Computed values

| Compound | Space group | Case | Theory | Remark | Calculated direct band gap [eV] |
|---|---|---|---|---|---|
| gold gallium aluminum fluoride (Au6GaAlF12) | R-3m | under 10 GPa pressure | DFT-PBEsol | doubtful: the gap is so narrow that the bands may be crossed or inverted | 0.085 |